Computed values

r2SCAN gives CdPtRh2O6 (space group Cmmm) an atomic volume of 11.4 Å3/atom.

r2SCAN predicts that OsLaNaH6 (space group F-43m) has an atomic volume of 10.9 Å3/atom.

r2SCAN+rVV10 gives Zr4GeTe5 (space group C2/m) an atomic volume of 27.4 Å3/atom.

r2SCAN+rVV10 predicts that Hg2Tl2Se2S (space group P-1) has an atomic volume of 28.0 Å3/atom.